Calculations on the band of the symmetric C-H stretch of CH3 bonded to C (2 modes per cell) at the reacting site after the step Cu(acac)2 → Cu(acac)* + acac* on bare Ru(0001) (1.0 nm² cell) with r2SCAN+rVV10 (remark: such values missed their lab check in r2SCAN+rVV10; the product may have lower forms) yield an intensity-weighted mean harmonic frequency of 3011 cm⁻¹, a Morse-corrected vibrational frequency of 2883 cm⁻¹ and a harmonic freq. (deuterated, H → D) of 2164 cm⁻¹.
With r2SCAN+rVV10, we obtain for the band of the Si-H stretch of SiH2 bonded to C and Si (2 modes per cell) at the reacting site after the step SiH3CH3(g) → SiH2CH3* + H* (at the two atoms of one dimer (bare Si and bare Si)) on clean Si₀.₅Ge₀.₅(001) with the 2×1 reconstruction (2.5 nm² cell) (remark: the product may have lower forms) an intensity-weighted mean harmonic frequency of 2182 cm⁻¹, a Morse-corrected vibrational frequency of 2104 cm⁻¹ and a harmonic freq. (deuterated, H → D) of 1568 cm⁻¹.